Calculated properties

Task: estimate the DD-RSH-CAM result for molybdenum replacing zirconium (Mo_{Zr}) in zircon (ZrSiO4).
Answer: distance from the Mo atom to its nearest neighbour, O (charge -1) 2.09 Å, displacement of the Mo atom from the lattice site (charge -1) 0.35 Å, distance from the Mo atom to its nearest neighbour, O (charge -2) 2.20 Å and displacement of the Mo atom from the lattice site (charge -2) 0.02 Å